Task: estimate the r²SCAN result for orthorhombic NH₄At [Imm2].
Answer: lattice parameter a 5.391 Å, cell parameter along the b axis 7.427 Å, mass density 3.659 g/cm³, average nearest-neighbour interatomic distance 1.298 Å, shortest bond length from At to its first coordination sphere 2.651 Å and maximum distance from At to its first-shell neighbors 2.909 Å

Task: estimate the r²SCAN result for tetragonal NiWTa₂ [P4/mmm].
Answer: lattice parameter a 3.216 Å, unit-cell parameter c 6.040 Å, mass density 16.07 g/cm³ and average nearest-neighbour interatomic distance 2.720 Å